Simulation summary

Task: estimate the r2SCAN+D3(BJ)-ATM result for the (100) surface of HfWTi2O8 in Cmmm (9.9 Å film) (remark: doubtful: the cells may differ in a second way, such as a distortion that only some of them made, so their differences needn't come from the stated change).
Answer: density of states within about 0.2 eV of the Fermi energy 0.367 states/eV per atom

Q: What does GGA-PBEsol give for a CrMoV2(110) slab in P4/mmm (d_slab = 4.2 Å)?
A: The density of states within about 0.2 eV of the Fermi energy is 1.369 states/eV per atom.